{"compound": "C4H22Cl3O10Pr", "space_group": "P-1", "method": "HSE06", "remark": "4f levels left out", "calculated bandgap energy [eV]": 6.7}
{"compound": "ordered Ga0.75Al0.25", "space_group": "I4/mmm", "method": "r2SCAN", "C_abs/V of a small sphere in water (400–700 nm) [μm²/μm³]": 1.6, "C_abs/V of a small sphere in water (700–1350 nm) [μm²/μm³]": 0.54}
{"compound": "Au2CaMg2Zn2", "space_group": "R-3m", "method": "r2SCAN", "average Bader volume per Ca atom [Å3]": 14.7, "average Bader volume per Mg atom [Å3]": 6.9, "average Bader volume per Au atom [Å3]": 36.4, "average Bader volume per Zn atom [Å3]": 20.5}
{"compound": "AgNb2Se4", "space_group": "P3m1", "method": "r²SCAN+rVV10", "modulus of elasticity in shear [GPa]": 26.0, "Young's modulus [GPa]": 67.6, "transverse contraction ratio": 0.30, "volumetric mass density [g/cc]": 6.79, "bulk modulus −V(∂P/∂V) [GPa]": 56.0, "elastic anisotropy (universal index)": 3.2}